## K2CaIBr3 in Cm, +3% uniaxial strain along [010]
r²SCAN results
distance from I to its farthest first-shell neighbor: 3.104 Å
avg. transverse strain ε_T: -0.904 %